DFT results

* Si4Ta2Ti3 in P21/c, monoclinic: r2SCAN average Ta-site bond length (7 nearest neighbors) 2.740 Å
* FeS5Ta2Te in Cm, monoclinic: r2SCAN+rVV10 average Ta-site bond length (7 nearest neighbors) 2.551 Å